Simulation summary

lacunar spinel V₄GeSe₈(001) in F-43m, #216, 15.1 Å film; HISS; calculated E_g: 0.00 eV
CaBiO₂Cl(110) in P2₁/m, #11, 10.2 Å film; hybrid DFT (HSE06); calculated E_g: 4.28 eV
CaNiAsN in P4/nmm, (100) surface, 3.7 Å film; rVV10; calculated E_g: 0.00 eV
V-Cr compound VCr₇ in I4/mmm, #139, (100) surface, 10.0 Å film; hybrid DFT (HSE06); calculated E_g: 0.00 eV
Nb-Mo-Al compound NbMo₂Al₈ in C2/m, #12, (100) surface, 13.6 Å film; DFT-PBEsol; calculated E_g: 0.00 eV
Ga₂NbPO₈ in P-4, #81; PBEsol0; calculated E_g: 7.23 eV
NaScS2 in R-3m, (11-20) surface, 3.7 Å film; DFT (r2SCAN); calculated E_g: 3.22 eV
HfZrAsP in P-6m2, #187; MS1; calculated E_g: 0.00 eV